compound & space group & theory & result \\
\hline
orthorhombic Ba$_4$O$_3$I$_2$ & Ibam & DFT (r2SCAN) & energy of formation -2.6 eV per atom \\
Li5CuO2S & P4/mmm & hybrid DFT (HSE06) & calculated band gap 3.7 eV \\